DFT results

## SrRh2InSn (No. 129)
r2SCAN meta-GGA results
shear modulus: 29.6 GPa
Young's modulus: 80.5 GPa
Poisson ratio: 0.36
density: 7.90 g/cm³
hydrostatic bulk modulus: 95.4 GPa
universal anisotropy index: 0.24

## BiCr2TiO8 (No. 65)
r²SCAN+U results
bulk modulus: 207 GPa